According to HISS, a Ge vacancy (V_Ge) near the interface of a coherent Si₀.₅Ge₀.₅ film on Si(001) (0.7 angstroms inside the Si₀.₅Ge₀.₅ from interface 1, at a site with 1 Ge and 3 Si bonds) (remark: one site in one model; a nearby site is lower; a lower state of another sort isn't counted; includes a wider rearrangement of the stack; the same calculation in HSE06 missed its lab check) has a (0/-1) charge transition level above the VBM of Si₀.₅Ge₀.₅ of 0.51 eV and a (-1/-2) charge transition level above the VBM of Si₀.₅Ge₀.₅ of 0.79 eV.
At the HISS level, Si• with Ge, O and Si back bonds near the interface of HfO₂/SiO₂ on Si₀.₅Ge₀.₅(001) coherently strained to Si (0.6 Å into Si₀.₅Ge₀.₅ from interface 1 (top (001) face of Si₀.₅Ge₀.₅, in contact with SiO₂)) (remark: one site in one model; one charge is only metastable; the same calculation in HSE06 failed its lab check on Si and SiC) shows a (0/-1) charge transition level above the VBM of Si₀.₅Ge₀.₅ of 1.13 eV.
According to HSE, an O vacancy near the SiO₂/Si₀.₅Ge₀.₅(001) interface, with Si₀.₅Ge₀.₅ strained to Si (distance to interface 2 = 0.7 Å, in a-SiO₂, Si coordination number 2) (remark: one site in one model; one charge is only metastable; includes a wider rearrangement of the stack; the carrier is trapped on other atoms nearby; this method missed its lab check) has a (0/-1) charge transition level above the VBM of Si₀.₅Ge₀.₅ of 2.14 eV, a conduction band minimum of Si₀.₅Ge₀.₅ minus the (0/-1) charge transition level of -1.40 eV, an ε(0/-1) − E_VBM, a-SiO₂ of 6.77 eV and an EC − Et (0/-1, a-SiO₂) of 0.71 eV.